Computed values

H-terminated Si(100)-(2×1), one H per dimer atom, after substituting Br for 3.4 H per nm², surface area of 1.18 nm² per cell; r2SCAN+rVV10 (remark: from a provisional projection); initial-state average ICOHP of the back bonds to Si left unbroken, for surface Si that gains 1 added Br neighbours -5.35 eV; mean ICOHP per intact Si–Si back bond in the modified surface, surface Si carrying 1 added Br -5.33 eV